Crystal	Case	Theory	Remark	⁶⁷Zn quadrupolar coupling constant C_Q [MHz]
am-InGaZnO₄	Zn atom (bonded to 4 O; 3.47 Å from the defect) at an O vacancy holding two H (charge +2; as one H on metal and a hydroxyl; the missing O was bonded to 3 In and 1 Zn; nearest metals Zn at 1.7 Å, In at 2.2 Å, In at 2.3 Å, In at 2.5 Å and Zn at 3.0 Å)	LAK on r2SCAN geometries	such values missed their lab check; a learned potential made the glass	-12.5